{"formula": "zinc-blende InSb", "sg": "F-43m", "case": "As substituting for Sb, 1 in 16", "xc": "r2SCAN", "theoretical gap between filled and empty levels [eV]": 0.000}
{"formula": "InCuPI", "sg": "I2₁2₁2₁, no. 24", "case": "V_P⁰ defect, supercell of 32 atoms", "xc": "PBE", "theoretical gap between filled and empty levels [eV]": 0.000}
{"formula": "Hf₁₂AsS₂₀Se₃", "sg": "R3, no. 146", "xc": "PBE0", "theoretical gap between filled and empty levels [eV]": 1.166, "largest spin moment on one atom [μB]": 0.326}
{"formula": "InAlO3", "sg": "P63/mmc", "case": "neutral O vacancy (3-fold site), 30-atom cell", "xc": "PBE0@PBE", "theoretical gap between filled and empty levels [eV]": 2.228}